Computed values

According to r2SCAN, N on O's site in amorphous Ga-Zn oxide (Ga:Zn = 2:1) (charge +1, as N bonded to an O, with O bonded to Ga at 1.95 Å, Zn at 1.97 Å, and N bonded to Ga at 1.93 Å, Zn at 2.02 Å, Ga at 2.05 Å) (remark: a learned potential made the glass) has a r(O–N) of 1.508 angstrom, a highest local vibrational mode frequency of the defect (harmonic, frozen host) of 806 cm-1, a net charge on that O (Bader partitioning) of -0.90 e and a net charge on that N (Bader partitioning) of -0.88 e.
According to PBEsol, the band of the O-H stretch of OH bonded to two Zr (5 modes per cell) at the reacting site before the step O-H* + HfCl4 → O-HfCl3* + HCl on hydroxylated monoclinic ZrO2(-111) (bridging OH density 4.5 nm⁻²) (cell area 1.3 nm²) (remark: such values missed their lab check in r2SCAN+rVV10) has an intensity-weighted harmonic frequency ΣI_iω_i/ΣI_i of 3656 cm-1.
According to r2SCAN-D4//ωB97X-D3(BJ), vapor-phase InH2(OH2) splitting into neutral InH2 and H2O fragments (remark: not checked against measurements) has a dissociation energy at 0 K of 0.39 eV.
According to CCSD(T)//ωB97X-D3(BJ), gas-phase ReCl homolysis to Re and Cl (remark: not checked against measurements; includes a large, rough spin-orbit shift; a ground state's spin is unsure) has a dissociation energy at 0 K of 3.18 eV.
According to HSE06 on r2SCAN geometries, Sn-doped GaAs (F-43m, 6.9×10²⁰ cm⁻³, 3.12% of Ga sites substituted) (periodic dopants in charge state q = 0, undoped lattice parameters from r2SCAN, w/o SOC) (remark: not checked against measurements) has a cell volume times rms matrix element of the dopant potential between conduction states separated by 0.96 Å⁻¹ and lying 0.42 eV from the band edge of 54 eV Å³.
According to optB88-vdW//rev-vdW-DF2, the decomposition CH3CH2CH2CH2* → CH3CH2CH2CH* + H* over Al-terminated γ-TiAl(110) (remark: the same calculation in rev-vdW-DF2 missed its lab check) has an intrinsic activation energy of the surface step, from the adsorbed reactant of 0.89 eV.
According to ωB97X-D3(BJ), the gas-phase oxidative addition CoCp(CO) + H2 → CoH2Cp(CO) has a first reactant's Hirshfeld charge on cobalt of 0.15 e, a H–H distance of the second reactant's reacting bond of 0.76 angstrom and a second-reactant H–H Mayer bond order for the bond that reacts of 1.00.
According to r2SCAN+rVV10, a wurtzite-phase Al0.67Sc0.33N(0001) layer between two aluminum (111) contacts held at the same potential (8 cation planes thick, ordered alloy with zigzag chains of the rarer cation, fcc Al strained to fit the film, abrupt single-domain model, with 1 N added for each outermost cation at its top interface, polarized toward the top interface, at the interface that the polarization points away from) (remark: not checked against measurements; an electrode reconstructed) has a vertical distance between the outermost film cations and the electrode's surface plane of 2.57 angstrom, a Δz_buckling (first electrode layer) of 0.88 angstrom, an areal Bader charge density of the nearer half of the electrode of 5.65 e/nm², an average atoms-in-molecules (AIM) charge q(N) of the film's outermost nitrogen of -2.29 e and a maximum protrusion of film nitrogen beyond the film's outermost cations of 0.54 angstrom.
According to optB88-vdW//rev-vdW-DF2, the surface reaction Rh(CH3)F5(ads) + H(ads) → RhF5(ads) + CH4(ads) on Rh(111) (remark: this method puts whole depositions too far uphill) has a surface reaction energy ΔE, each adsorbate in its own cell of -0.56 eV.
According to harmonic transition-state theory on optB88-vdW//rev-vdW-DF2, the reaction Ru(CH3)(Cp)* → Ru(CH3)* + (Cp)* on Ru(0001) (remark: the same calculation in rev-vdW-DF2 missed its lab check on barriers; DFT didn't follow the whole path) has a log10 k_fwd (s⁻¹) at 200 °C of 9.0, a log10 k_fwd (s⁻¹) at 300 °C of 9.7, a log10 k_fwd (s⁻¹) at 400 °C of 10.2 and a log10 k_b (s⁻¹ per site, unit coverages) at 300 °C of 4.8.
According to r2SCAN, a Zn atom (bonded to 3 O; 2.47 Å from the defect) at interstitial H (charge +1; as a hydroxyl; nearest metals Zn at 2.4 Å, Zn at 2.5 Å, Zn at 2.5 Å, Zn at 2.6 Å and Ga at 2.8 Å) in In-Ga-Zn oxide (amorphous, 1:3:6 metal atomic ratio) (remark: not checked against measurements; a learned potential made the glass; without the cell's charged background, about 0.2 eV higher per unit of positive charge; with the core hole its sign may differ) has a Zn 1s XPS binding energy shift (initial-state approximation) referenced to the mean of all Zn sites in the defect-free film of 0.78 eV and an initial-state ΔBE(Zn 1s) vs. the same atom without the defect of 0.30 eV.
According to HSE06 (partly with r2SCAN force constants) + T-matrix and Boltzmann transport, a H dopant on an As site in GaAs (defect charge -2, off-center H resembling an interstitial next to a vacancy, scattering by free carriers excluded, 1e20 defects per cm³) (remark: the same calculation in r2SCAN missed its lab check on dopants that give free carriers; the defect's scattering is probably a little low; may not be converged in the phonon mesh; from a small supercell, whose images affect the defect strongly; rough, as an atom is too loosely held to be harmonic) has a κ_lat at room temperature with the defect modeled as a pure force-constant perturbation of 9.59 W m-1 K-1.
At the r2SCAN+rVV10 level, the reaction Ge (adatom) + Si (top layer) → Ge (top layer) + Si (adatom) (an adatom's exchange into the top layer) on clean Si(001)-2×1, strained by +1.5% in its plane (2.44 nm² cell) (remark: not checked against measurements; a bare dimer is flat rather than buckled in some state; a spin crossing wasn't calculated; its electronic state is in doubt; on this stretched face a flat dimer may be lower) shows an activation barrier relative to an intermediate of 1.37 eV, an E_a,rev of 1.08 eV and a ΔE‡_overall, largest rise from any state to a subsequent one of 1.37 eV.
At the r2SCAN+rVV10 level, B1-phase AlN with Ca occupying 12.5% and Si occupying 12.5% of cation sites (σ = 0, single SQS configuration, Al36Ca6Si6N48) shows a cell volume per cation of 17.76 Å^3.
At the r2SCAN-D4//ωB97X-D3(BJ) level, the gas-phase dissociation Pd(allyl)(OH) → Pd(OH) + allyl (remark: not checked against measurements) shows a dissociation energy at 0 K of 2.96 eV.
According to LAK on r2SCAN geometries, a Zn atom (neighbours O at 1.97, 1.98, 2.01, 2.15 and 2.36 Å; nearest metal Zn at 2.76 Å; 4.82 Å from the defect) at interstitial H (charge 0; as a hydroxyl; nearest metals Ga at 2.4 Å, Zn at 2.5 Å, Ga at 2.6 Å, Zn at 2.7 Å and Zn at 2.8 Å) in amorphous ternary oxide containing gallium and zinc in a mole ratio of 1 to 2 (remark: not checked against measurements; a learned potential made the glass; the isotropic part lacks core polarization; this form is never the stable one in HSE06) has an isotropic ⁶⁷Zn hyperfine coupling constant of 13.5 MHz, a ⁶⁷Zn hyperfine principal value (smallest in magnitude) of 12.8 MHz, an intermediate-magnitude ⁶⁷Zn A-tensor principal component of 13.1 MHz and a ⁶⁷Zn hyperfine tensor eigenvalue of greatest magnitude of 14.6 MHz.
At the HSE06//r2SCAN+rVV10 level, HF-covered MgO(100) (17.0 HF/nm², initially bare) (1.41 nm² surface cell) (remark: a rebuilt layer, which a real surface needn't reach) shows a vacuum level offset between the modified and unmodified surfaces (modified minus unmodified), referenced to the bulk-like region of the slab of 2.44 eV.
According to ωB97X-D3(BJ), the transition state of the gas-phase ligand exchange Ir(acac)(CO)2 + SiH3N(CH3)2 → Ir(N(CH3)2)(CO)2 + SiH3OC(CH3)(CHC(CH3)(O)) (singlet path, step 2 of 2; acac: acetylacetonate) has a Si–O distance (bond formed in the reaction) of 1.72 angstrom and a Mayer bond index of the Si-O bond that the reaction creates of 0.93.
At the LDA on r2SCAN+rVV10 geometries level, B in place of Ga paired with Sc in place of Ga at the 180° domain wall on (10-10) in wurtzite GaN (the zigzag inversion boundary IDB*, charge 0, defect at (0.333, 0.667, 0) and (-0.333, 0.333, -0.5) of the non-polar parent's cell, one defect per 99 Å² of wall) (remark: not checked against measurements) shows a binding energy between defect and domain wall, E_b > 0 for attraction of 0.206 eV and a defect energy offset between the two domains, magnitude of 0.076 eV.
At the r2SCAN+rVV10 level, a C atom (in CH3Zn; bonded to 3 H and Zn) of reacted ZnMe2 (split into CH3Zn (on Co) and CH3 (on Si)) on pristine CoSi2(111) terminated by a complete Si–Co–Si triple layer (θ = 0.91 nm⁻²) (remark: other products may be lower) shows a C–H bond length of 1.09 angstrom, a C–Zn bond length of 1.93 angstrom and a height along the surface normal, measured from the adsorbate-free slab's topmost heavy atom of 3.7 angstrom.
At the ωB97M-V//ωB97X-D3(BJ) level, the reaction WF4(g) + e⁻ → WF3⁺(g) + F⁻(g) + e⁻ (remark: not checked against measurements; a ground state's spin is unsure; spin-contaminated) shows a thermochemical threshold at 0 K of 10.55 eV.
According to transition-state theory on optB88-vdW//r2SCAN+rVV10 (no better than guessing on published processes), the initial uptake of (1,3-cyclohexadiene)(p-cymene)ruthenium after the inhibitor (dimethylamino)trimethylsilane (100 Pa; a full layer wherever it stays) on bare Ru(0001) versus amorphous SiO2 with 4.1 OH per nm² (precursor at 10 Pa) (remark: r2SCAN+rVV10 missed its lab check on sticking probabilities; first steps on ideal surfaces, not a film's selectivity; one patch of a glass that a learned potential made; the limits are for a further step that takes 1 s or no time; the slab has a lower form; this approach missed its lab check on selectivity; uptake on Ru(0001) is rough; uptake on SiO2 is rough) has a lower limit of log_10[R_uptake(Ru(0001))/R_uptake(SiO2)] at 150 °C of 14.9, a lower limit of log_10[R_uptake(Ru(0001))/R_uptake(SiO2)] at 250 °C of 12.1, an upper limit of log10 of the uptake rate on Ru(0001) over that on SiO2 at 150 °C of 17.5 and an upper limit of log10 of the uptake rate on Ru(0001) over that on SiO2 at 250 °C of 16.7.
At the r2SCAN with semicore states level, a Zn atom (bonded to 5 O at 2.01 to 2.23 Å) in amorphous InGaZnO4 (a-InGaZnO4) (quenched sample no. 5, free of defects) (remark: such values missed their lab check; a learned potential made the glass) shows a C_Q (e²qQ/h) of ⁶⁷Zn of 18.6 MHz.
According to B3LYP-D4/C-PCM, the first intermediate in the aqueous cleavage of the Si-N bond of Si(NH2)3-NH2 (a cluster model of silicon nitride) by H2PO4⁻ (3 further explicit waters, etchant at 1 mol/L, associative path; at this point: adduct) has a Si–N distance to the leaving group of 1.760 angstrom, a length of the new Si-O bond of 1.762 angstrom and an entering group–reaction centre–leaving group bond angle of 95 deg.